Computed values

InScO3 [R3m], on the lattice of InAlO3; GW (G0W0 from PBEsol); theoretical lowest direct band-gap energy E_dir: 4.769 eV
Pt2GeSi [Pmc21]; SCAN; N(E) within ~0.2 eV of EF: 0.228 states/eV per atom
Mg2GeSe6S, sheet; revPBE (remark: doubtful: it includes the strain energy of another functional's geometry); formation enthalpy: -0.45 eV per atom
Na2SnWO6 [R-3], +0.75% biaxial strain in the (0001) plane; PET-OMAD-S (machine-learned potential); ΔE vs. the undeformed cell: 1.126 meV per atom; ⟨σ∥⟩ (tension positive): 2.005 GPa
HfTiGe2 [Cmmm], +2.25% biaxial strain in the (100) plane; PBEsol; N(E) within ~0.2 eV of EF: 0.503 states/eV per atom; ΔE vs. the undeformed cell: 8.577 meV per atom; ⟨σ∥⟩ (tension positive): 3.582 GPa
In4AlP5 [R3m]; SevenNet-0+D3(BJ) (machine-learned potential); elastic tensor component C44: 24.51 GPa; ν (Hill average): 0.321; Vickers hardness (empirical model): 4.150 GPa; polycrystalline longitudinal sound velocity: 4.880 km/s; transverse elastic wave velocity in the polycrystal: 2.508 km/s; θD from elastic constants: 288.4 K
Co7Ge4 [P-6m2], +1% biaxial strain in the (0001) plane; SevenNet-0 (machine-learned potential); ΔE vs. the undeformed cell: 2.119 meV per atom; ⟨σ∥⟩ (tension positive): 2.727 GPa
MnCuZnAl [P4mm], +3.38% shear strain between [100] and [001]; PBE; N(E) within ~0.4 eV of EF: 0.455 states/eV per atom; spin polarization ratio near the Fermi energy: -20.85 %; maximum spin magnetic moment on a single atom: 2.814 μB; ΔE vs. the undeformed cell: 4.545 meV per atom; stress in shear: 3.217 GPa